Calculated properties

crystal	space group	case	theory	remark	result
adlayer of Cp on Co(0001)	-	1.33 nm² surface supercell	RPBE//rev-vdW-DF2	not checked against measurements; at best metastable in rev-vdW-DF2	mean energy of formation per adsorbate from CH₄(g) and H₂(g) at 3.8 per nm² 7.18 eV
clean W(110) surface	-	Mo(CO)6 adsorbed on a full inhibitor layer of benzenethiol (bound by PhSH → C6H5* + S* + ½ H2; 2.0 per nm²), supercell area 1.48 nm², p_gas = 10 Pa	transition-state theory on rev-vdW-DF2//r2SCAN+rVV10	not checked against measurements; with estimated vibrations	log10 of the equilibrium fractional coverage of the molecular (non-dissociated) precursor state at 250 °C, ignoring its reactions -10.9
isolated HfO₂(111) slab of 3 cation planes built from the cubic P-43m phase	-	bare slab, symmetry preserved	r2SCAN+rVV10	not checked against measurements	polymorph energy of the bulk from which the slab was cut, measured from the monoclinic (P21/c) bulk 152.1 meV per cation
ditantalum nitride (Ta₂N)	P-3m1, No. 164	randomly distributed substitutional Al on Ta sites, 6.1 defects per 100 lattice sites, i.e. 9% of the Ta sublattice	GGA-PBEsol	-	root mean square deviation (RMSD) of atomic positions from the lattice sites 0.06 Å; largest principal strain against the perfect crystal at equal volume (in any cell, uncertain by up to 2 points) 1.4 %
gaseous NbCl4(SMe)	-	name: tetrachloro(methanethiolato)niobium	ωB97X-D3(BJ)	-	shortest center-to-ligand Nb-Cl distance 2.264 Å; longest centre–ligand distance r_max(Nb–Cl) 2.302 Å; Nb–S separation 2.327 Å; smallest angle subtended at niobium by two bonded chlorine atoms 92 deg; largest Cl–Nb–Cl bond angle 170 deg; smallest Cl–Nb–S bond angle 81 deg
a free-standing (111) film of 5 cation layers cut from polar orthorhombic (Pca21) ZrO2	-	polar axis c, with 4 × (O replaced by 2 F) on each face per 46 Å² cell	one-shot HSE06 on r2SCAN+rVV10 orbitals and geometries	not checked against measurements; includes the effect of the field from its faces' net charge	slab excess energy over the bulk crystal and isolated HF and H₂O at 0 K, divided by the combined area of both faces -0.813 J m-2; formation energy relative to bulk monoclinic P21/c and gas-phase HF and H₂O at 0 K -169.8 meV per cation; reaction energy relative to the bare film per O replaced by 2 F, consuming HF and releasing H₂O (negative if favorable) -1.470 eV
PH₃ on the bare GaAs(110) surface	-	intact molecule, surface coverage 0.74 nm^-2	r2SCAN+rVV10	-	energy cost of deforming the surface to its adsorbed geometry 0.12 eV; adsorbate contribution to the deformation energy 0.10 eV; adsorbate-surface interaction energy E_int at the adsorbed geometry -1.04 eV; non-local van der Waals contribution to the adsorption energy -0.17 eV; ΔZPE_ads 0.07 eV; ω_max of the adsorbate (harmonic) 2468 cm-1
molybdenum (Mo)	Im-3m, No. 229	(12 5 5) surface plane, vicinal to (211), no surface reconstruction	RPBE on rescaled PBEsol geometries	not checked against measurements	γ_surf 2.8 J m-2
Ni(CH3CH(CH3)NC(CH3)NC(CH3)CH3)(iPr-amd) adsorbed on Al/Ni-terminated NiAl(110)	-	iPr-amd: N,N'-diisopropylacetamidinate	rev-vdW-DF2	some starts fell apart, so it may be short-lived	intra-adsorbate Ni–N bond length 1.93 Å; longest C–N bond in the adsorbed species 1.53 Å
amorphous In-Ga-Zn oxide (In:Ga:Zn = 3:1:2)	-	defect-free	r²SCAN	such values missed their lab check; a learned potential made the glass	mean size of the quadrupole coupling C_Q of ⁶⁷Zn (highest of 7 quenched samples) 23.9 MHz; scatter (1σ) of the mean size of the quadrupole coupling C_Q of ⁶⁷Zn (over 7 quenched samples) 1.9 MHz; mean size of the quadrupole coupling C_Q of ⁷¹Ga (mean over 7 quenched samples) 15.4 MHz; mean size of the quadrupole coupling C_Q of ⁷¹Ga (lowest of 7 quenched samples) 12.5 MHz; mean size of the quadrupole coupling C_Q of ⁷¹Ga (highest of 7 quenched samples) 17.8 MHz; scatter (1σ) of the mean size of the quadrupole coupling C_Q of ⁷¹Ga (over 7 quenched samples) 1.9 MHz
(Al, Ta) co-doped monoclinic Hf₀.₅Zr₀.₅O₂ (P21/c) with 6.25% Al and 6.25% Ta on the cation sites	-	relaxed lattice parameters and positions (zero stress), one Hf₁₄Zr₁₄Al₂Ta₂O₆₄ SQS, no configurational averaging	GGA-PBEsol	not checked against measurements	short lattice constant of the pseudocubic cell 5.084 Å; length of the middle pseudocubic axis 5.140 Å; longest pseudocubic lattice constant 5.282 Å
excess fluorine atom in a-TaN	-	in one cell, at the highest saddle of the easiest endless path, with nearby atoms Ta 2.07, N 2.21, N 2.22, N 2.22, Ta 2.22 Å away	r²SCAN	a learned potential made the glass	imaginary vibrational frequency of F in the fixed host (lowest of three modes) 171 cm⁻¹; frozen-host F vibrational frequency ν_2 (second of three in ascending order) 456 cm-1; wavenumber of the highest of three localised fluorine modes in a rigid host 518 cm-1
the gas-phase dissociative electron attachment e⁻ + SiEtCl3 → SiCl3 + C2H5⁻	-	-	B2GP-PLYP-D3(BJ)//ωB97X-D3(BJ)	not checked against measurements	thermochemical reaction threshold ΔE(0 K) 4.14 eV
gaseous Nb(NtBu)F3	-	name: (tert-butylimido)trifluoroniobium	ωB97X-D3(BJ)	-	Nb–N separation 1.721 Å; Nb–F distance (center to ligand) 1.879 Å; smallest angle subtended at niobium by two bonded fluorine atoms 111 deg; largest F–Nb–F bond angle 112 deg; F–Nb–N angle 107 deg
CH₂(ads) → CH(ads) + H(ads) on Al-terminated RuAl(100)	-	-	r2SCAN+rVV10//rev-vdW-DF2	the same calculation in rev-vdW-DF2 missed its lab check	transition-state energy relative to the adsorbed reactant 1.44 eV
Cu2O(100) with 5.6 bridging OH per nm² (a model of copper's native oxide)	-	tetrakis(tert-butoxo)hafnium adsorbed, 1.43 nm² cell	transition-state theory on r2SCAN+rVV10	not checked against measurements; crowded by its periodic images; includes a rearrangement of the surface	activation energy of non-dissociative desorption at 250 °C (Arrhenius) 1.38 eV; log10 of the desorption prefactor of the molecularly adsorbed species in s⁻¹ at 250 °C 23.1; log10(k_des/s⁻¹) for molecular desorption at 150 °C 6.6; log10(k_des/s⁻¹) for molecular desorption at 250 °C 9.8; log10(k_des/s⁻¹) for molecular desorption at 350 °C 11.9
amorphous InGaZnO₄ containing an O_i defect	-	site relaxing to a peroxide at q = 0, with O–Ga = 1.84 Å and O–In = 2.18 Å on one O, O–Zn = 1.98 and 2.02 Å on the other	HSE06 (relaxed in HSE06)	a learned potential made the glass; not checked against measurements, and a related check on crystals missed; one site in one model	acceptor level (0/1−) below E_c 0.68 eV; double acceptor level (1−/2−) below E_c 1.37 eV; transition level (0/2−) above E_v 1.71 eV; acceptor ionization energy (0/1−) 2.06 eV; double acceptor level (1−/2−) above E_v 1.37 eV
wurtzite gallium nitride	-	boron–nitrogen complex (B_Ga–Nᵢ), charge +1, spin 1, about Cs symmetry, nucleus: Ga with 4 N at 1.93 to 1.96 Å, 4.27 Å from the atom with the most spin, mean of 2 alike	DD-PBE0 on HSE06 geometries	-	C_Q(⁶⁹Ga) 7.00 MHz; Voronoi atomic spin population ρ 0.008 electrons
amorphous SiO2 with 4.1 OH per nm²	-	reaction O-[C6H12BO2]* + MoCl5 → O-MoCl4* + [C6H12BO2]Cl at a full inhibitor layer of pinacolborane (bound by HBpin + H* → BC6H12O2* + H2; 2.8 per nm²), less one molecule per cell,, 1.45 nm² cell, gas at 10 Pa	transition-state theory on HSE06-D3(BJ)//r2SCAN+rVV10	not checked against measurements; one patch of a glass that a learned potential made; the slab has a lower form; with estimated vibrations	log10 of the net rate per site in s⁻¹ at 250 °C, for this reaction in the absence of competing ones -11.9; log10 of the net rate per site in s⁻¹ at 400 °C, for this reaction in the absence of competing ones -9.4; log10 of the net rate per site in s⁻¹ at 550 °C, for this reaction in the absence of competing ones -7.8
gas-phase reaction Co(tmeda)Cl2 → Co(CH3N(CH2)CH2CH2N(CH3)CH3)Cl + HCl	-	tmeda: tetramethylethylenediamine	rev-vdW-DF2//ωB97M-V	the same calculation in ωB97M-V missed its lab check on main-group barriers; the saddle lies below the separated products; a bond opens before this saddle, over an unknown barrier	activation enthalpy at 298 K (one step) 190.9 kJ mol⁻¹
rhodium (Rh)	Fm-3m, No. 225	randomly located boron interstitial defects (B_i), 5.8 defects per 100 lattice sites	GGA-PBEsol	-	root mean square deviation (RMSD) of atomic positions from the lattice sites 0.08 Å; largest principal strain against the perfect crystal at equal volume (in any cell, uncertain by up to 2 points) 0.1 %; average number of Rh neighbors per interstitial atom 6
the reaction CHNH2* → CHNH* + H* on N/Ti-terminated TiN(100)	-	-	rev-vdW-DF2	not checked against measurements	surface reaction energy ΔE, each adsorbate in its own cell 0.29 eV
Al(Me-amd)(C₂H₅)* on mixed Al/Sc-terminated Al₃Sc(111)	-	Me-amd: N,N'-dimethylacetamidinate	RPBE//rev-vdW-DF2	the same calculation in rev-vdW-DF2 missed its lab check	formation energy relative to Al(s), CH₄(g), NH₃(g) and H₂(g) 5.89 eV
the gas-phase reaction RhI3 → RhI2 + I	-	-	rev-vdW-DF2//PBE0-D3(BJ)	not checked against measurements; a ground state's spin is unsure	heat of reaction, ΔH, at 298 K 205.9 kJ mol⁻¹